DFT results

compound & system & functional & remark & adsorption energy prior to reaction, negative for binding [eV] & product energy referenced to the separated reactants [eV] & reaction energy for the lowest-energy site found, from separated reactants to product [eV] \\
\hline
clean Si(001)-2×1, strained by +3.0% in its plane & reaction Si2H6(g) → SiH3* + SiH3* (dissociative adsorption; the two halves go to facing atoms of two dimer rows) at whichever two nearby dimer atoms give the lowest path (bare Si and bare Si), 2.51 nm² cell & RPBE//r²SCAN+rVV10 & not checked against measurements; a bare dimer is flat rather than buckled in some state; on this stretched face a flat dimer may be lower & 0.13 & -1.57 & -1.83 \\